First-principles data

crystal; space group; theory; elastic constant C44 [GPa]; elastic constant C55 [GPa]; elastic constant C66 [GPa]
orthorhombic K₂PtTe₂; Immm; r2SCAN+rVV10; 13.9; 3.5; 16.9
orthorhombic Sc₂RhPtGa₄; Amm2; r2SCAN meta-GGA; 31.2; 65.1; 81.8